Calculated properties

compound & space group & system & method & vacuum work function [eV] \\
\hline
Ga10 La2 Pd1 & - & (101)-cut slab, ca. 13 Å thick, in the ordered crystal's own setting & r2SCAN & 4.15 \\
Zr2Co2Al & P4/mbm & (100) surface, 13.7 Å film & r2SCAN & 3.51 \\